DFT results

RPBE run on diffusion of the pair of substitutional Al and a vacancy on Si sites along the (131) twin boundary in C54 TiSi2, with a the shortest axis and c the longest (remark: not checked against measurements) finished: point-defect segregation energy from bulk TiSi2 (negative if exothermic) = -1.35 eV